Computed values

PBE+D3(BJ) run on t-HfO2 finished: relative total energy (P21/c phase taken as zero) = 44.95 meV per atom
PET-OMat-S (machine-learned potential) run on Ge2SSe (Pmm2) (remark: without LO-TO splitting) finished: highest optical phonon frequency at Γ = 225 cm⁻¹